We ran r²SCAN+rVV10 on a full inhibitor layer of iodoethane (bound by EtI → C2H5* + I*) on bare (100) face of TiN (1.78 nm² cell, 1.7 molecules per nm²) (remark: its electronic state is in doubt) and found that its work function φ is 4.82 eV.
When a full inhibitor layer of dichlorodimethylsilane (bound by SiMe2Cl2 → SiC2H6Cl* + Cl*) on bare (111) face of copper (1.48 nm² cell, 2.0 molecules per nm²) is calculated with r²SCAN+rVV10 (remark: this layer may not form), the work function φ is 4.41 eV.